A Mg substitutional on Al in corundum (Al2O3) (most favourable atomic arrangement for each defect charge) was studied in HSE06 (remark: not checked against measurements), where its lowest principal value of the elastic dipole tensor for q = -1, E_F = E_VBM (positive = expansive) equals 1.4 eV, its second-largest principal value of the elastic dipole tensor P_ij at q = -1 with the Fermi level at the valence band edge (positive sign for expansion) equals 10.8 eV and its P_max(q = -1, E_F = E_VBM), largest eigenvalue of the elastic dipole tensor (positive = expansion) equals 10.8 eV.